First-principles data

Q: What does DFT-r2SCAN give for a self-trapped hole polaron in ordered Sn0.5Ge0.5O2 in Cmmm, no. 65?
A: The polaron binding energy is 0.30 eV, the trap level above the valence band edge is 1.44 eV, the distortion energy E_dist is 1.14 eV and the hopping barrier is 0.25 eV.

Task: estimate the r2SCAN with HSE06 band edges result for interstitial O in Pr2O2Te in I4/mmm (in the growth that favours it most) (remark: further charges may be stable).
Answer: formation energy (charge 0, Fermi level at VBM) 0.97 eV and formation energy (charge -2, Fermi level at VBM) 3.63 eV

Task: estimate the r2SCAN with HSE06 band edges result for Fe on Mg's site in MgSiAsP in I212121.
Answer: ε(0/+) − E_v 0.45 eV, E_c − ε(0/+) 1.44 eV, ε(-/0) − E_v 1.67 eV and E_c − ε(-/0) 0.22 eV

Task: estimate the DFT-HSE06 result for the point defect P_O in Sr3(BO3)P in P63/mmc, no. 194.
Answer: ε(+/3+) − E_v 0.47 eV, E_c − ε(+/3+) 2.43 eV, ε(-/+) − E_v 1.70 eV and E_c − ε(-/+) 1.21 eV

Task: estimate the r2SCAN+rVV10 with HSE06 band edges result for the point defect V_Cd in CdS in P63mc, no. 186 (on the 2b lattice site, (x, y, z) = (1/3, 2/3, 0.25)) (remark: further charges may be stable).
Answer: N_unpaired (q = +2) 0.00, N_unpaired (q = 0) 0.00, N_unpaired (q = -1) 1 and N_unpaired (q = -2) 0.00

Task: estimate the PBE0 result for the La_Al-Zr_Al associate in α-Al2O3 in R-3c, no. 167.
Answer: complex binding energy ((La_Al-Zr_Al)^{3+} from La_Al^{2+} + Zr_Al^{+}, positive means attraction) -0.23 eV, complex binding energy ((La_Al-Zr_Al)^{2+} from La_Al^{+} + Zr_Al^{+}, positive means attraction) 0.06 eV, complex binding energy ((La_Al-Zr_Al)^{+} from La_Al^{0} + Zr_Al^{+}, positive means attraction) 0.37 eV, complex binding energy ((La_Al-Zr_Al)^{0} from La_Al^{0} + Zr_Al^{0}, positive means attraction) 0.38 eV and complex binding energy ((La_Al-Zr_Al)^{-} from La_Al^{0} + Zr_Al^{-}, positive means attraction) 0.75 eV

Q: What does DFT-r2SCAN give for a (0 0 1) slab of MnPt2Cu in P4/mmm, no. 123 (MnCu-terminated, with 2 Pt beneath)?
A: The WF is 4.0 eV.

Q: What does DFT-r2SCAN give for a (2 0 1) slab of Ho2Pd2In in P4/mbm, no. 127 (Pd-terminated, with Ho beneath)?
A: The mean tensile surface stress (τ_11 + τ_22)/2 is 0.9 N/m.